Simulation summary

Task: estimate the scalar-relativistic MP2 result for an isolated Fe⁰–Ir⁰ atom pair (lowest electronic state found, relative to the separate atoms) (remark: not checked against measurements; lacks spin-orbit coupling, which matters here; far from CCSD(T), as second order isn't enough).
Answer: interaction energy ΔE_int at 1.3 Å 24.76 eV, interaction energy ΔE_int at 1.4 Å 12.33 eV and interaction energy ΔE_int at 1.5 Å 5.403 eV

Task: estimate the scalar-relativistic LDA result for an isolated Mo⁰–Tc⁰ atom pair (lowest electronic state found, relative to the separate atoms) (remark: not checked against measurements).
Answer: interaction energy ΔE_int at 1.3 Å 29.91 eV, interaction energy ΔE_int at 1.4 Å 13.79 eV, interaction energy ΔE_int at 1.5 Å 4.123 eV, interaction energy ΔE_int at 1.6 Å -1.454 eV, interaction energy ΔE_int at 1.8 Å -5.826 eV and interaction energy ΔE_int at 2 Å -6.042 eV

Task: estimate the scalar-relativistic r2SCAN result for an isolated K⁰–Ge⁰ atom pair (lowest electronic state found, relative to the separate atoms) (remark: not checked against measurements).
Answer: interaction energy ΔE_int at 1.8 Å 4.835 eV, interaction energy ΔE_int at 2 Å 2.256 eV, interaction energy ΔE_int at 2.2 Å 0.495 eV, interaction energy ΔE_int at 2.4 Å -0.662 eV and interaction energy ΔE_int at 2.6 Å -1.293 eV

Q: What does scalar-relativistic LDA give for an isolated Co⁰–Pb⁰ atom pair (lowest electronic state found, relative to the separate atoms) (remark: not checked against measurements; lacks spin-orbit coupling, which matters here)?
A: The interaction energy ΔE_int at 1.6 Å is 9.546 eV, the interaction energy ΔE_int at 1.8 Å is 1.278 eV, the interaction energy ΔE_int at 2 Å is -2.208 eV and the interaction energy ΔE_int at 2.2 Å is -3.367 eV.

Task: estimate the scalar-relativistic Hartree-Fock result for an isolated S⁰–Pd⁰ atom pair (lowest electronic state found, relative to the separate atoms) (remark: not checked against measurements).
Answer: interaction energy ΔE_int at 0.25 Å 7923.3 eV, interaction energy ΔE_int at 0.3 Å 5258.3 eV, interaction energy ΔE_int at 0.35 Å 3656.2 eV, interaction energy ΔE_int at 0.4 Å 2553.7 eV, interaction energy ΔE_int at 0.45 Å 1827.0 eV and interaction energy ΔE_int at 0.5 Å 1343.0 eV

Task: estimate the scalar-relativistic CCSD(T) result for an isolated Co⁰–Br⁰ atom pair (lowest electronic state found, relative to the separate atoms) (remark: not checked against measurements).
Answer: interaction energy ΔE_int at 0.4 Å 2916.0 eV, interaction energy ΔE_int at 0.45 Å 2064.2 eV, interaction energy ΔE_int at 0.5 Å 1512.2 eV, interaction energy ΔE_int at 0.6 Å 845.2 eV, interaction energy ΔE_int at 0.7 Å 491.6 eV and interaction energy ΔE_int at 0.8 Å 289.9 eV

Task: estimate the scalar-relativistic CCSD(T) result for an isolated Sr⁰–Te⁰ atom pair (lowest electronic state found, relative to the separate atoms) (remark: not checked against measurements).
Answer: interaction energy ΔE_int at 0.9 Å 382.3 eV, interaction energy ΔE_int at 1 Å 252.3 eV, interaction energy ΔE_int at 1.1 Å 172.2 eV, interaction energy ΔE_int at 1.2 Å 119.8 eV, interaction energy ΔE_int at 1.3 Å 83.56 eV and interaction energy ΔE_int at 1.4 Å 58.24 eV

Task: estimate the scalar-relativistic PBE0 result for an isolated B⁰–F⁰ atom pair (lowest electronic state found, relative to the separate atoms) (remark: not checked against measurements).
Answer: interaction energy ΔE_int at 0.05 Å 9367.2 eV, interaction energy ΔE_int at 0.07 Å 6008.1 eV, interaction energy ΔE_int at 0.1 Å 3614.7 eV, interaction energy ΔE_int at 0.125 Å 2553.0 eV, interaction energy ΔE_int at 0.15 Å 1877.4 eV and interaction energy ΔE_int at 0.2 Å 1101.8 eV

Q: What does scalar-relativistic Hartree-Fock give for an isolated Mg⁰–Ti⁰ atom pair (lowest electronic state found, relative to the separate atoms) (remark: not checked against measurements)?
A: The interaction energy ΔE_int at 1.6 Å is 8.996 eV, the interaction energy ΔE_int at 1.8 Å is 5.573 eV, the interaction energy ΔE_int at 2 Å is 3.570 eV, the interaction energy ΔE_int at 2.2 Å is 2.321 eV, the interaction energy ΔE_int at 2.4 Å is 1.569 eV and the interaction energy ΔE_int at 2.6 Å is 1.098 eV.

Task: estimate the scalar-relativistic Hartree-Fock result for an isolated Zn⁰–Re⁰ atom pair (lowest electronic state found, relative to the separate atoms) (remark: not checked against measurements).
Answer: interaction energy ΔE_int at 0.8 Å 443.1 eV and interaction energy ΔE_int at 0.9 Å 267.0 eV

Q: What does scalar-relativistic ωB97M-V give for an isolated pair of neutral Rh atoms (lowest electronic state found, relative to the separate atoms) (remark: not checked against measurements)?
A: The interaction energy ΔE_int at 0.35 Å is 8104.5 eV, the interaction energy ΔE_int at 0.4 Å is 5553.9 eV, the interaction energy ΔE_int at 0.45 Å is 3945.2 eV, the interaction energy ΔE_int at 0.5 Å is 2900.7 eV, the interaction energy ΔE_int at 0.6 Å is 1654.2 eV and the interaction energy ΔE_int at 0.7 Å is 959.7 eV.

Q: What does scalar-relativistic CCSD(T) give for an isolated Si⁰–In⁰ atom pair (lowest electronic state found, relative to the separate atoms) (remark: not checked against measurements)?
A: The interaction energy ΔE_int at 2.2 Å is -1.359 eV.

Task: estimate the scalar-relativistic CCSD(T) result for an isolated Si⁰–Ar⁰ atom pair (lowest electronic state found, relative to the separate atoms) (remark: not checked against measurements).
Answer: interaction energy ΔE_int at 1 Å 80.17 eV, interaction energy ΔE_int at 1.1 Å 53.61 eV, interaction energy ΔE_int at 1.2 Å 35.43 eV, interaction energy ΔE_int at 1.3 Å 23.38 eV, interaction energy ΔE_int at 1.4 Å 15.51 eV and interaction energy ΔE_int at 1.5 Å 10.37 eV

Q: What does scalar-relativistic MP2 give for an isolated pair of neutral Rb and Zr atoms (lowest electronic state found, relative to the separate atoms) (remark: not checked against measurements)?
A: The interaction energy ΔE_int at 0.8 Å is 465.2 eV, the interaction energy ΔE_int at 0.9 Å is 304.8 eV, the interaction energy ΔE_int at 1 Å is 202.5 eV, the interaction energy ΔE_int at 1.1 Å is 136.3 eV, the interaction energy ΔE_int at 1.2 Å is 92.73 eV and the interaction energy ΔE_int at 1.3 Å is 63.39 eV.

Task: estimate the scalar-relativistic CCSD(T) result for an isolated Ca⁰–Sb⁰ atom pair (lowest electronic state found, relative to the separate atoms) (remark: not checked against measurements).
Answer: interaction energy ΔE_int at 1.2 Å 82.21 eV, interaction energy ΔE_int at 1.3 Å 56.55 eV, interaction energy ΔE_int at 1.4 Å 38.75 eV, interaction energy ΔE_int at 1.5 Å 26.75 eV, interaction energy ΔE_int at 1.6 Å 18.64 eV and interaction energy ΔE_int at 1.8 Å 9.227 eV

Task: estimate the scalar-relativistic ωB97M-V result for an isolated Na⁰–Re⁰ atom pair (lowest electronic state found, relative to the separate atoms) (remark: not checked against measurements).
Answer: interaction energy ΔE_int at 0.25 Å 7865.7 eV, interaction energy ΔE_int at 0.3 Å 5012.3 eV, interaction energy ΔE_int at 0.35 Å 3338.2 eV, interaction energy ΔE_int at 0.4 Å 2317.8 eV, interaction energy ΔE_int at 0.45 Å 1657.7 eV and interaction energy ΔE_int at 0.5 Å 1205.2 eV

Task: estimate the scalar-relativistic PBE0 result for an isolated pair of neutral Sr and Ta atoms (lowest electronic state found, relative to the separate atoms) (remark: not checked against measurements; lacks spin-orbit coupling, which matters here).
Answer: interaction energy ΔE_int at 1.1 Å 144.7 eV, interaction energy ΔE_int at 1.2 Å 94.49 eV, interaction energy ΔE_int at 1.3 Å 62.15 eV, interaction energy ΔE_int at 1.4 Å 41.22 eV, interaction energy ΔE_int at 1.5 Å 27.10 eV and interaction energy ΔE_int at 1.6 Å 17.76 eV

Task: estimate the scalar-relativistic r2SCAN result for an isolated Mg⁰–Al⁰ atom pair (lowest electronic state found, relative to the separate atoms) (remark: not checked against measurements).
Answer: interaction energy ΔE_int at 0.8 Å 100.3 eV, interaction energy ΔE_int at 0.9 Å 63.74 eV, interaction energy ΔE_int at 1 Å 42.62 eV, interaction energy ΔE_int at 1.1 Å 29.86 eV, interaction energy ΔE_int at 1.2 Å 21.70 eV and interaction energy ΔE_int at 1.3 Å 16.16 eV

Q: What does scalar-relativistic LDA give for an isolated Mn⁰–Rh⁰ atom pair (lowest electronic state found, relative to the separate atoms) (remark: not checked against measurements)?
A: The interaction energy ΔE_int at 0.25 Å is 11380.9 eV, the interaction energy ΔE_int at 0.3 Å is 7339.6 eV, the interaction energy ΔE_int at 0.35 Å is 4919.7 eV, the interaction energy ΔE_int at 0.4 Å is 3425.1 eV, the interaction energy ΔE_int at 0.45 Å is 2447.3 eV and the interaction energy ΔE_int at 0.5 Å is 1795.5 eV.

Q: What does scalar-relativistic LDA give for an isolated pair of neutral B and C atoms (lowest electronic state found, relative to the separate atoms) (remark: not checked against measurements)?
A: The interaction energy ΔE_int at 0.05 Å is 6367.7 eV, the interaction energy ΔE_int at 0.07 Å is 4096.8 eV, the interaction energy ΔE_int at 0.1 Å is 2487.4 eV, the interaction energy ΔE_int at 0.125 Å is 1778.8 eV, the interaction energy ΔE_int at 0.15 Å is 1325.8 eV and the interaction energy ΔE_int at 0.2 Å is 791.1 eV.

Q: What does scalar-relativistic ωB97M-V give for an isolated Nb⁰–Pd⁰ atom pair (lowest electronic state found, relative to the separate atoms) (remark: not checked against measurements)?
A: The interaction energy ΔE_int at 0.7 Å is 922.1 eV, the interaction energy ΔE_int at 0.8 Å is 541.6 eV, the interaction energy ΔE_int at 0.9 Å is 318.8 eV, the interaction energy ΔE_int at 1 Å is 191.7 eV, the interaction energy ΔE_int at 1.1 Å is 117.4 eV and the interaction energy ΔE_int at 1.2 Å is 72.18 eV.

Task: estimate the scalar-relativistic CCSD(T) result for an isolated Li⁰–Cl⁰ atom pair (lowest electronic state found, relative to the separate atoms) (remark: not checked against measurements; less sure, as one determinant describes the pair poorly).
Answer: interaction energy ΔE_int at 0.05 Å 10454.7 eV, interaction energy ΔE_int at 0.07 Å 6681.1 eV and interaction energy ΔE_int at 0.1 Å 3984.3 eV

Q: What does scalar-relativistic LDA give for an isolated Kr⁰–W⁰ atom pair (lowest electronic state found, relative to the separate atoms) (remark: not checked against measurements)?
A: The interaction energy ΔE_int at 0.35 Å is 9052.4 eV, the interaction energy ΔE_int at 0.4 Å is 6194.0 eV, the interaction energy ΔE_int at 0.45 Å is 4370.1 eV, the interaction energy ΔE_int at 0.5 Å is 3126.2 eV, the interaction energy ΔE_int at 0.6 Å is 1635.1 eV and the interaction energy ΔE_int at 0.7 Å is 919.1 eV.

Task: estimate the scalar-relativistic Hartree-Fock result for an isolated Ar⁰–Re⁰ atom pair (lowest electronic state found, relative to the separate atoms) (remark: not checked against measurements; lacks spin-orbit coupling, which matters here).
Answer: interaction energy ΔE_int at 1 Å 148.2 eV, interaction energy ΔE_int at 1.1 Å 98.40 eV, interaction energy ΔE_int at 1.2 Å 66.43 eV, interaction energy ΔE_int at 1.3 Å 45.68 eV, interaction energy ΔE_int at 1.4 Å 31.96 eV and interaction energy ΔE_int at 1.5 Å 22.71 eV